{"formula": "amorphous Al2O3 with 7.2 OH per nm²", "case": "Mo(CO)6 adsorbed on a full inhibitor layer of hexanethiol (bound by HexSH + OH* → C6H13S* + H2O; 4.5 per nm²), 1.11 nm² cell, gas at 10 Pa", "xc": "transition-state theory on rev-vdW-DF2//r2SCAN+rVV10", "remark": "not checked against measurements; one patch of a glass that a learned potential made; the slab has a lower form; with estimated vibrations", "log10 of the equilibrium fractional coverage by the intact molecule, ignoring reactions (250 °C)": -9.8}
{"formula": "MoCl4* on CH3-precovered Mo(110), 7.1 CH3 nm⁻²", "case": "cell cross-section 1.12 nm^2", "xc": "r2SCAN+rVV10//rev-vdW-DF2", "remark": "the same calculation in rev-vdW-DF2 missed its lab check on clean surfaces", "adsorption energy (negative if bound) [eV]": -2.42}
{"formula": "conversion of adsorbed RuO(C2H5)F3 and adsorbed hydrogen into adsorbed RuOF3 and adsorbed C2H6 on Ru(0001)", "xc": "r2SCAN+rVV10//rev-vdW-DF2", "remark": "this method puts whole depositions too far uphill", "reaction energy (each species adsorbed separately) [eV]": 0.22}
{"formula": "α-quartz SiO2", "sg": "#154", "case": "F_i-Ge_Si associate, charge 0, spin 1/2, about C1 symmetry, nucleus: F with 1 Ge at 1.82 Å and 1 O at 2.02 Å, part of the defect, 2.02 Å from the atom with the most spin", "xc": "r2SCAN on HSE06 geometries", "remark": "HSE06, which gave the structure, may spread the hole too far; in a test radical the isotropic part was over 25% off the all-electron value", "isotropic ¹⁹F hyperfine coupling a [MHz]": 348, "axial ¹⁹F hyperfine coupling b (A∥ = a + 2b) [MHz]": 482}
{"formula": "diamond-cubic Ge", "sg": "Fd-3m", "case": "vacancy of Ge, at the measured lattice, charge -3, spin 1/2, about C1 symmetry, nucleus: Ge with 4 Ge at 2.46 to 2.53 Å, 2.53 Å from the atom with the most spin", "xc": "r2SCAN on HSE06 geometries", "remark": "probably depends on the cell's size; sensitive to the k-mesh; rough, as it's sensitive to the k-mesh; the isotropic part lacks core polarization", "isotropic ⁷³Ge hyperfine coupling a [MHz]": -22.0, "axial ⁷³Ge hyperfine coupling b (A∥ = a + 2b) [MHz]": -3.03}
{"formula": "amorphous-phase InGaZnO4", "case": "O atom (bonded to 1 In and 3 Ga; to 1 In and 2 Ga without the defect; 3.92 Å from the defect) at an O vacancy holding two H (charge +2; as one H on metal and a hydroxyl; the missing O was bonded to 2 Ga and 1 Zn; nearest metals Ga at 2.0 Å, Zn at 2.1 Å, Ga at 2.5 Å, Ga at 3.1 Å and In at 3.4 Å)", "xc": "r2SCAN", "remark": "such values missed their lab check; a learned potential made the glass", "quadrupole coupling C_Q of ¹⁷O [MHz]": -1.26, "field-gradient asymmetry η": 0.64}
{"formula": "Si(111), with one H on each top Si atom", "case": "band of the skeletal bend at N bonded to two C and Hf (mixed with the skeletal bend at Hf bonded to three N and Si; 3 modes per cell) at the reacting site after the step Si-H* + Hf(NEtMe)4 → Si-Hf(NEtMe)3* + HNEtMe, 1.2 nm² cell", "xc": "rev-vdW-DF2", "remark": "the product may have lower forms", "harmonic wavenumber (intensity-weighted mean) [cm-1]": 409}
{"formula": "exchange reaction ScBr3(g) + BH3(g) → ScHBr2(g) + BH2Br(g)", "xc": "ωB97X-D3(BJ)", "Sc-Br distance (reacting bond in the first reactant) [Å]": 2.41, "Sc-Br Mayer bond order (reacting bond in the first reactant)": 1.12, "Hirshfeld charge on the Sc in the first reactant [e]": 0.59, "B-H distance (reacting bond in the second reactant) [Å]": 1.20, "B-H Mayer bond order (reacting bond in the second reactant)": 0.98, "Hirshfeld charge on the B in the second reactant [e]": 0.18}